Simulation summary

We ran vdW-DF on CoNi2RuCu3 in Imm2 and found that its density of electronic states g(E) within roughly 0.4 eV on either side of the Fermi level is 1.131 states/eV per atom, its spin polarization near the Fermi level is -38.01 % and its largest on-site spin moment is 1.637 Bohr magnetons.
When MoRuAl4 in Cmmm is calculated with PBEsol, the density of electronic states g(E) within roughly 0.4 eV on either side of the Fermi level is 0.857 states/eV per atom.
When ZrFe3B2 in P6/mmm is calculated with PBEsol+SOC, the density of electronic states g(E) within roughly 0.4 eV on either side of the Fermi level is 0.836 states/eV per atom, the largest on-site spin moment is 0.909 Bohr magnetons and the highest atom-resolved orbital moment m_L in absolute value is 0.041 Bohr magnetons.
We ran r2SCAN+D3(BJ) on the neutral Zn vacancy (V_Zn) in ZnC in P-3m1 (36 atoms/cell) and found that its density of electronic states g(E) within roughly 0.4 eV on either side of the Fermi level is 0.158 states/eV per atom.
When Ge substituting for In in InSn3 in I4/mmm (1 in 8) is calculated with GAM (remark: doubtful), the density of electronic states g(E) within roughly 0.4 eV on either side of the Fermi level is 0.509 states/eV per atom.
We ran PBEsol on neutral antisite Zn on the Al sublattice (Zn_Al) (4-fold site) in La2Pd4ZnAl3 in C222 (30 atoms/cell) and found that its density of electronic states g(E) within roughly 0.4 eV on either side of the Fermi level is 0.701 states/eV per atom.
We ran HSE06 on Ti2Co3NiSi3Ge in P1 and found that its density of electronic states g(E) within roughly 0.4 eV on either side of the Fermi level is 0.401 states/eV per atom and its formation energy referenced to the C222 phases of Ti2Co3NiSi4 and Ti2Co3NiGe4 is 1.862 meV per atom.
When the neutral Sn vacancy (V_Sn) (4-fold site) in Au2Sn3 in P63/mmc (40 atoms/cell) is calculated with HSE06, the density of electronic states g(E) within roughly 0.4 eV on either side of the Fermi level is 0.363 states/eV per atom.
We ran PBEsol on ullmannite (nickel antimony sulfide) and found that its density of electronic states g(E) within roughly 0.4 eV on either side of the Fermi level is 0.453 states/eV per atom.
When neutral antisite Zr on the Pt sublattice (Zr_Pt) (site 2 of 4) in ZrTi3Pt4Si4 in Pm (24 atoms/cell) is calculated with HSE06, the density of electronic states g(E) within roughly 0.4 eV on either side of the Fermi level is 0.329 states/eV per atom.
We ran HSEsol on the neutral H interstitial (H_i) in Sc3Ru3Ge2Si in P-62m (27 atoms/cell) and found that its density of electronic states g(E) within roughly 0.4 eV on either side of the Fermi level is 0.217 states/eV per atom.
When S substituting for Se (S_Se) in NpOSe in P4/nmm (1/8 substitution) is calculated with SOGGA (remark: doubtful), the density of electronic states g(E) within roughly 0.4 eV on either side of the Fermi level is 1.678 states/eV per atom and the spin polarization near the Fermi level is 98.73 %.
We ran r2SCAN+SOC on LaRh6Ge3As in P-6m2 and found that its density of electronic states g(E) within roughly 0.4 eV on either side of the Fermi level is 0.381 states/eV per atom.
When In substituting for Cr (site 2 of 2) in TiCrN2 in P-3m1 (1 in 12) is calculated with HSE06 (remark: not the ground state), the density of electronic states g(E) within roughly 0.4 eV on either side of the Fermi level is 0.179 states/eV per atom, the spin polarization near the Fermi level is -19.99 %, the total spin moment per cell is 28.92 Bohr magnetons and the largest on-site spin moment is 2.679 Bohr magnetons.
When the neutral Zn vacancy (V_Zn) (site 3 of 3) in Ca2Zn4InGa3 in P-4m2 (30 atoms/cell) is calculated with PBEsol, the density of electronic states g(E) within roughly 0.4 eV on either side of the Fermi level is 0.370 states/eV per atom.
When Cu substituting for In (Cu_In) in L12 Pt3In in Pm-3m (1/8 substitution) is calculated with r2SCAN, the density of electronic states g(E) within roughly 0.4 eV on either side of the Fermi level is 0.740 states/eV per atom.
We ran SOGGA on neutral antisite Pt on the Ga sublattice (Pt_Ga) in FePt2Ga in I4/mmm (32 atoms/cell) and found that its density of electronic states g(E) within roughly 0.4 eV on either side of the Fermi level is 0.795 states/eV per atom, its spin polarization near the Fermi level is -64.75 %, its total spin moment per cell is 27.2 Bohr magnetons and its largest on-site spin moment is 3.020 Bohr magnetons.
We ran BEEF-vdW on Si substituting for As (Si_As) in InGaAsSb in P4mm (1/8 substitution) and found that its density of electronic states g(E) within roughly 0.4 eV on either side of the Fermi level is 0.407 states/eV per atom.
When Al substituting for Ti (Al_Ti) (3-fold site) in Ti8C5 in R-3m (1/16 substitution) is calculated with HSE06, the density of electronic states g(E) within roughly 0.4 eV on either side of the Fermi level is 0.318 states/eV per atom.
We ran HSE06 on CaLaSe2 in P4/mmm and found that its density of electronic states g(E) within roughly 0.4 eV on either side of the Fermi level is 0.283 states/eV per atom.
When Sb substituting for Sn (Sb_Sn) in YRh2Sn in P63/mmc (1/8 substitution) is calculated with HSE06, the density of electronic states g(E) within roughly 0.4 eV on either side of the Fermi level is 0.493 states/eV per atom.
We ran PBEsol on a neutral Mo vacancy in MoCo3 in I4/mmm (32-atom cell) and found that its density of electronic states g(E) within roughly 0.4 eV on either side of the Fermi level is 1.245 states/eV per atom, its spin polarization near the Fermi level is -22.88 %, its total spin moment per cell is 17.43 Bohr magnetons and its largest on-site spin moment is 1.261 Bohr magnetons.
When Mo substituting for Nb in Nb2Cr3Fe in R-3m (1 in 8) is calculated with PBEsol, the density of electronic states g(E) within roughly 0.4 eV on either side of the Fermi level is 1.317 states/eV per atom, the spin polarization near the Fermi level is 3.75 %, the total spin moment per cell is 5.393 Bohr magnetons and the largest on-site spin moment is 0.892 Bohr magnetons.
When RuPt2 in I4/mmm is calculated with r2SCAN+SOC, the density of electronic states g(E) within roughly 0.4 eV on either side of the Fermi level is 1.246 states/eV per atom.
We ran PBEsol on BaMgCu2Si2 in P-3m1 and found that its density of electronic states g(E) within roughly 0.4 eV on either side of the Fermi level is 0.451 states/eV per atom, its isotropic shear modulus μ (Hill approximation) is 47.90 GPa, its Young's modulus (Voigt–Reuss–Hill average) is 118.2 GPa, its C11 is 160.1 GPa, its C12 is 43.50 GPa and its C13 is 36.26 GPa.
When S substituting for Se (S_Se) (site 1 of 2) in Nb2MoSe2Te4 in P3m1 (1/8 substitution) is calculated with r2SCAN (remark: doubtful: the cells may differ in a second way, such as a distortion that only some of them made, so their differences needn't come from the stated change), the density of electronic states g(E) within roughly 0.4 eV on either side of the Fermi level is 0.595 states/eV per atom.
When Sb substituting for Te (Sb_Te) in Pd2MnTe4 in I41/amd (1/16 substitution) is calculated with BEEF-vdW, the density of electronic states g(E) within roughly 0.4 eV on either side of the Fermi level is 0.644 states/eV per atom, the spin polarization near the Fermi level is -13.18 %, the total spin moment per cell is 10.55 Bohr magnetons and the largest on-site spin moment is 3.139 Bohr magnetons.
When Sr3In11 in C2/m is calculated with v2-sregTM, the density of electronic states g(E) within roughly 0.4 eV on either side of the Fermi level is 0.384 states/eV per atom.
When O substituting for N (O_N) (site 3 of 4) in HfTi5N6 in P4/mmm (1/24 substitution) is calculated with HSE03, the density of electronic states g(E) within roughly 0.4 eV on either side of the Fermi level is 0.343 states/eV per atom.
When Au substituting for Ti (Au_Ti) in TiPd2 in I4/mmm (with 20% gold) is calculated with TPSS, the density of electronic states g(E) within roughly 0.4 eV on either side of the Fermi level is 0.636 states/eV per atom.
When neutral antisite La on the Mg sublattice (La_Mg) in MgLa2Cu3Zn4 in P-4m2 (40 atoms/cell) is calculated with PBEsol, the density of electronic states g(E) within roughly 0.4 eV on either side of the Fermi level is 0.673 states/eV per atom.
We ran HSE06 on Ga substituting for Si (Ga_Si) in Rh5Ge2Si in Pbam (1/4 substitution) and found that its density of electronic states g(E) within roughly 0.4 eV on either side of the Fermi level is 0.387 states/eV per atom.